Calculated properties

HoAl₃ [R3̄m, #166]; r²SCAN; real part of the dielectric function at 633 nm 2.8; ε″(633 nm) 29
Sc₂Rh₅SnB₂ [P4/mbm, #127]; r²SCAN; real part of the dielectric function at 633 nm 6.0; ε″(633 nm) 20
KCePdSe3 [P21/m]; r2SCAN+rVV10; real part of the dielectric function at 633 nm 6.5; ε″(633 nm) 5.4
Ti₂MoNi₉ [P4/mmm, #123]; r²SCAN; real part of the dielectric function at 633 nm 8.9; ε″(633 nm) 51
Ca₂AgSi [P2₁/m, #11]; r²SCAN; real part of the dielectric function at 633 nm -4.3; ε″(633 nm) 16
La₅In₄Ge [P4/mmm, #123]; r²SCAN; real part of the dielectric function at 633 nm -3.1; ε″(633 nm) 23
CuAu6Al [Cmmm]; r²SCAN; real part of the dielectric function at 633 nm -12; ε″(633 nm) 11
TiRhIrGa [F4̄3m, #216]; r²SCAN; real part of the dielectric function at 633 nm 15; ε″(633 nm) 22
RbAu3Ga2 [Pnma]; r²SCAN; real part of the dielectric function at 633 nm -2.9; ε″(633 nm) 18
Hf₃Rh₂CuAl₃ [P6̄2m, #189]; r²SCAN; real part of the dielectric function at 633 nm 0.67; ε″(633 nm) 24
Li₂ScSbO [P4/mmm, #123]; r²SCAN; real part of the dielectric function at 633 nm 8.9; ε″(633 nm) 7.5
Au3Sb [Cmcm]; r²SCAN; real part of the dielectric function at 633 nm -13; ε″(633 nm) 21
La₃Pd [Pnma, #62]; r²SCAN; real part of the dielectric function at 633 nm -13; ε″(633 nm) 17
LiCeCu₂P₂ [P3̄m1, #164]; r²SCAN; real part of the dielectric function at 633 nm 11; ε″(633 nm) 18
Sr₂Ir₂Zn₃Ga [Cm, #8]; r²SCAN; real part of the dielectric function at 633 nm -7.8; ε″(633 nm) 20
La₂CuN₂ [I4/mmm, #139]; r²SCAN; real part of the dielectric function at 633 nm 5.0; ε″(633 nm) 5.1
Zr₃NiIr₂Al₃ [P6̄2m, #189]; r²SCAN; real part of the dielectric function at 633 nm 4.0; ε″(633 nm) 23
La4As2TeS [Imma]; r2SCAN+rVV10; real part of the dielectric function at 633 nm 6.3; ε″(633 nm) 1.5
W2MoTe4S2 [P3m1]; r2SCAN+rVV10; real part of the dielectric function at 633 nm 15; ε″(633 nm) 11
MgPt₇Ge₂Bi₂ [I4/mmm, #139]; r²SCAN; real part of the dielectric function at 633 nm -6.7; ε″(633 nm) 22
NiPdS₂ [P4̄m2, #115]; r²SCAN; real part of the dielectric function at 633 nm 13; ε″(633 nm) 18
Sc3HfCu2 [P4mm]; r²SCAN; real part of the dielectric function at 633 nm -2.9; ε″(633 nm) 16
Ba₂MgRh₄Sn₃ [P4̄m2, #115]; r²SCAN; real part of the dielectric function at 633 nm -1.0; ε″(633 nm) 15
YNiZnSi₂ [I4̄m2, #119]; r²SCAN; real part of the dielectric function at 633 nm -0.53; ε″(633 nm) 16